Computed values

| Formula | Space group | System | Theory | Remark | Result |
|---|---|---|---|---|---|
| ZnO | - | Li-for-Zn substitution next to a S-for-O substitution (LiZn–SO), charge 0, spin 1/2, about Cs symmetry, nucleus: S with 3 Zn at 2.28 to 2.30 Å and 1 Li at 2.43 Å, part of the defect and with the most spin | PBEsol on HSE06 geometries | this charge is never the stable one | ³³S nuclear quadrupole coupling constant -11.2 MHz; local spin population from Voronoi analysis 0.304 electrons |
| MgO | - | S-for-O substitution (SO), charge +1, spin 1/2, about D2h symmetry, nucleus: S with 6 Mg at 2.31 to 2.33 Å, part of the defect and with the most spin | PBEsol on HSE06 geometries | - | ³³S nuclear quadrupole coupling constant -25.9 MHz; local spin population from Voronoi analysis 0.344 electrons |
| monoclinic Ga2O3 | - | S-for-O substitution (SO), charge +3, spin 1/2, on the O site with 3 Ga at a mean 1.91 Å, about C1 symmetry, nucleus: S with 1 O at 1.58 Å and 2 Ga at 2.36 to 2.51 Å, part of the defect and with the most spin | HSE06 hybrid DFT | this charge is never the stable one | ³³S nuclear quadrupole coupling constant 43.3 MHz; electric field gradient asymmetry parameter 0.68; local spin population from Voronoi analysis 0.591 electrons; integrated s spin density inside the atomic PAW sphere 0.015 electrons; PAW-sphere p spin population of the atom 0.389 electrons; atomic d spin population ρd (PAW sphere) 0.006 electrons |
| monoclinic HfO2 | - | S-for-O substitution next to a S-for-O substitution (SO–SO), charge +1, spin 1/2, on the O site with 3 Hf at a mean 2.08 Å and the O site with 3 Hf at a mean 2.08 Å, about C1 symmetry, nucleus: S with 4 Hf at 2.40 to 3.08 Å and 1 S at 2.54 Å, part of the defect, 2.54 Å from the atom with the most spin | r²SCAN on HSE06 geometries | this charge is never the stable one | ³³S nuclear quadrupole coupling constant -17.7 MHz; local spin population from Voronoi analysis 0.289 electrons |
| alpha-quartz SiO2 | P3221 | N on O's site next to S on O's site, charge 0, spin 1/2, about C1 symmetry, nucleus: S with 2 Si at 2.09 Å, part of the defect, 2.78 Å from the atom with the most spin | DD-PBE0 on HSE06 geometries | - | ³³S nuclear quadrupole coupling constant -17.8 MHz; local spin population from Voronoi analysis 0.116 electrons |
| 4H-SiC | P63mc | S on C's site next to interstitial F, 4H polytype, charge 0, spin 1/2, on the hexagonal site of C, about Cs symmetry, nucleus: S with 4 Si at 2.16 to 2.25 Å and 1 F at 2.26 Å, part of the defect, 2.16 Å from the atom with the most spin | PBEsol on HSE06 geometries | probably depends on the cell's size; a mean over unlike nuclei or directions | ³³S nuclear quadrupole coupling constant 4.74 MHz; local spin population from Voronoi analysis 0.025 electrons |
| diamond cubic Si | Fd-3m | S on Si's site next to Sn on Si's site, charge +1, spin 1/2, about C3v symmetry, nucleus: S with 3 Si at 2.41 to 2.42 Å and 1 Sn at 2.65 Å, part of the defect, 2.41 Å from the atom with the most spin | PBEsol on HSE06 geometries | probably depends on the cell's size | ³³S nuclear quadrupole coupling constant 6.51 MHz; local spin population from Voronoi analysis 0.048 electrons |
| AlN | - | S-for-N substitution next to a N vacancy defect (SN–VN), charge -1, spin 1/2, about C1 symmetry, nucleus: S with 4 Al at 2.21 to 2.33 Å, part of the defect, 3.46 Å from the atom with the most spin | r²SCAN on HSE06 geometries | the sign means little, as η is near 1 | ³³S nuclear quadrupole coupling constant -3.20 MHz |
| GaAs | - | S-for-As substitution next to a Ga vacancy defect (SAs–VGa), charge -1, spin 1/2, about Cs symmetry, nucleus: S with 3 Ga at 2.37 Å, part of the defect, 3.93 Å from the atom with the most spin | DD-PBE0 on HSE06 geometries | - | ³³S nuclear quadrupole coupling constant 19.6 MHz; local spin population from Voronoi analysis 0.004 electrons |
| C | Fd-3m | N on C's site next to S on C's site, charge +2, spin 1/2, about C3v symmetry, nucleus: S with 3 C at 1.68 Å and 1 N at 1.98 Å, part of the defect, 1.98 Å from the atom with the most spin | r²SCAN on HSE06 geometries | - | ³³S nuclear quadrupole coupling constant 20.5 MHz; local spin population from Voronoi analysis 0.368 electrons |